Simulation summary

Formula & Space group & Case & Method & Result \\
\hline
CoPt$_3$Al$_4$ & R3, No. 146 & at a pressure of 4.5 GPa & DFT (r2SCAN) & density of states within about 0.2 eV of the Fermi level 0.572 states/eV per atom \\
Zr$_2$PtPd & Cmmm, No. 65 & - & vdW-DF-cx & density of states within about 0.2 eV of the Fermi level 1.067 states/eV per atom; mean Fermi velocity 4.463 10⁵ m/s \\